{"formula": "N2NbV", "sg": "Imm2, orthorhombic", "case": "uniaxial [001] strain of +2.4%", "xc": "DFT (r2SCAN)", "volume [Å³ per atom]": 9.9}
{"formula": "AsIn6P3Sb2", "sg": "P3m1, trigonal", "xc": "PET-OMat-S (machine-learned potential)", "bulk modulus [GPa]": 46}